DFT results

VPt3 (#11), (001) facet, 8.9 Å thick layer | MEAM (force field) | E_surf: 2.2 J m⁻²
YZr5N6 (#12), (010) facet, 4.9 Å thick layer | DFT (LDA) (remark: doubtful: it includes the strain energy of another functional's geometry) | E_surf: 3.4 J m⁻²